Calculated properties

r2SCAN gives Ni4KGe3 in P4/mmm, #123 a shear modulus G of 22 GPa and a Young's modulus of 60 GPa.
r2SCAN predicts that SrB2S4 in Cccm, #66 has a crystallographic density Dx of 2.87 g/cm^3, a decomposition energy (negative if stable) of -18 meV atom⁻¹ and a cohesive energy of the solid of 4.81 eV atom⁻¹.